Simulation summary

DFT-HSE06 predicts that K2SeCl2Br4 in I4/m has a computed smallest direct gap of 3.130 eV and a hole effective mass mh* harmonically averaged over directions of 1.447 m₀.
DFT-r2SCAN predicts that CaPt2Au4 in I4/mmm (+2.4% uniaxial strain along [110], other dimensions held) has a near-Fermi-level density of states (DOS, window half-width ≈ 0.2 eV) of 0.389 states/eV per atom, a total energy per atom referenced to zero strain of 6.909 meV per atom and a uniaxial tensile stress (negative in compression) of 4.698 GPa.
PET-OMat-S (machine-learned potential) predicts that Hf5IrIn4 in P4/mmm has a K0 of 107 GPa.
revM11 predicts that monoclinic Be2Br3I in #8 has a computed band gap of 10.2 eV.
rVV10 gives orthorhombic SbS3 in #63 a volume of 23 Å3/atom.
DFT-HSE06 predicts that tetragonal Ba2Mo2CO5 in #123 has a volume of 13 Å3/atom.
r2SCAN+D3(BJ) predicts that tetragonal MgSn3O4 in #99 (at 2 GPa) has a volume of 16 Å3/atom.
DFT-PBEsol gives hexagonal Zr5BSn3 in #193 (-0.5% uniaxial deformation along [1-100]) a computed band gap of 0.0 eV.
DFT-HSE06 predicts that SrLa2TiO6 in R-3 (on the lattice of SrLa2SnO6) has a K0 of 78 GPa.
DFT-PBEsol predicts that orthorhombic Y2Sc2InN5 in #71 has a photon energy at which the absorption coefficient reaches 10 μm⁻¹ of 1.671 eV, a 589 nm reflectivity of 35.38 %, a n(589 nm) of 3.662, an Im(ñ) at 589 nm of 0.968, a n(193 nm) of 2.069 and an Im(ñ) at 193 nm of 1.815.
BEEF-vdW predicts that Hf3CrAl2C2 in P3m1 (on the lattice of Ti3CrAl2C2) has a near-Fermi-level density of states (DOS, window half-width ≈ 0.2 eV) of 0.401 states/eV per atom.
DFT-r2SCAN gives monoclinic In5Br4I in #12 ([001]–[010] shear strain: +3.6%) (remark: doubtful) a hole effective mass mh* harmonically averaged over directions of 0.306 m₀.
PET-OMat-S (machine-learned potential) gives orthorhombic TiCrNi6 in #25 a modulus of rigidity (Hill average) of 88.46 GPa, a Hill Young's modulus EH of 230.4 GPa, a highest phonon frequency at q = 0 for the cell used in the calculation of 289.5 cm⁻¹, a polycrystalline Poisson's ratio ν (Hill average) of 0.302, a longitudinal wave velocity of the polycrystalline aggregate of 6.127 km/s and a S-wave velocity of the polycrystalline material of 3.260 km/s.
DFT-PBEsol gives tetragonal Cd3BeS3Se in #123 a K0 of 86 GPa.
r2SCAN+D3(BJ) predicts that triclinic C48H20I4 in #2 has a computed band gap of 2.2 eV.
DFT-PBEsol gives NaCl-type HgO (at 4 GPa) a near-Fermi-level density of states (DOS, window half-width ≈ 0.2 eV) of 0.378 states/eV per atom and a mean Fermi velocity ⟨vF⟩ of 3.294 10⁵ m/s.
DFT-HSE06 predicts that monoclinic CdHgZn2S4 in #5 has a lattice parameter a of 8.040 Å, a unit-cell parameter b of 11.21 Å, a lattice constant c of 5.686 Å, a ρ_calc of 5.242 g/cm³ and an avg. NN distance rNN of 2.405 Å.
As measured, unstrained NbPt (phase not stated) has a band gap of 0 eV (a metal, no gap). DFT-PBEsol gives AuCd-type NbPt ([010]–[001] shear strain: +2.4%) a computed band gap of 0.0 eV.
rev-vdW-DF2 gives monoclinic NbOBr2 in #12 a volume of 23 Å3/atom.
DFT-r2SCAN gives Mn5Co6Si in Immm (+4.5% biaxial strain in the (001) plane) a near-Fermi-level density of states (DOS, window half-width ≈ 0.4 eV) of 0.687 states/eV per atom, a spin polarization near the Fermi level of 47.91 % and a largest atomic spin magnetic moment of 3.197 μ_B.
DFT-HSE06 predicts that rhombohedral In2Al3AsP4 in #160 ((0001) plane strained biaxially by +0.8%) has a computed band gap of 1.5 eV.
SevenNet-0 (machine-learned potential) predicts that monoclinic MnFePd3Ni3 in #12 (remark: without LO-TO splitting) has a highest phonon wavenumber at q = 0 (without LO–TO splitting) of 253 cm⁻¹.
DFT-HSE06 predicts that cubic ScNi4Li in #216 (cell parameters taken from ScNi4Cu) has a computed band gap of 0.0 eV.
r2SCAN+rVV10 gives cubic TiCoPtAl in #216 (+1.2% uniaxial deformation along [001]) a near-Fermi-level density of states (DOS, window half-width ≈ 0.2 eV) of 0.202 states/eV per atom, a mean Fermi velocity ⟨vF⟩ of 2.895 10⁵ m/s, a spin polarization near the Fermi level of 83.17 %, a largest atomic spin magnetic moment of 1.685 μ_B, a total energy per atom referenced to zero strain of 0.855 meV per atom and a uniaxial tensile stress (negative in compression) of 1.736 GPa.
EV93 gives trigonal InTe2 in #164 ((10-10) plane strained biaxially by -1%) a near-Fermi-level density of states (DOS, window half-width ≈ 0.2 eV) of 0.579 states/eV per atom and a mean Fermi velocity ⟨vF⟩ of 7.100 10⁵ m/s.
r2SCAN+rVV10 gives trigonal Sn3S4Te2 in #164 a ρ_calc of 5.235 g/cm³, an avg. NN distance rNN of 2.678 Å, a lattice parameter a of 3.796 Å, a lattice constant c of 18.80 Å and a mean first-shell distance at the Sn site of 2.616 Å.
DFT-r2SCAN gives rhombohedral Hg3Be4S3Te4 in #160 a ρ_calc of 6.153 g/cm³, an avg. NN distance rNN of 2.380 Å, a lattice parameter a of 4.022 Å, a lattice constant c of 71.90 Å and a mean distance d_avg of the 4 nearest atoms from the Be site of 2.385 Å.
DFT-r2SCAN gives orthorhombic Ru3Pd3Al5Sn in #35 ((001) plane strained biaxially by +1%) a volume of 14 Å3/atom.
DFT-HSE06 gives cubic HfFe4Zr in #216 (+1% uniaxial deformation along [001]) a total magnetic moment per atom of 1.3 μB/atom.
DFT-PBEsol gives monoclinic SrCa2Te3 in #15 an E_form of -1.7 eV atom⁻¹.
DFT-PBEsol predicts that rhombohedral Ca2AuO2I in #166 ((10-10) plane strained biaxially by +1.5%) has a median optical transition energy of 6.246 eV, a total energy per atom referenced to zero strain of 2.665 meV per atom and an average in-plane normal stress (+ tensile, − compressive) of 1.446 GPa.
DFT-PBEsol gives CuBiS2 in I-42d (on the lattice of CuInS2) a near-Fermi-level density of states (DOS, window half-width ≈ 0.2 eV) of 0.145 states/eV per atom.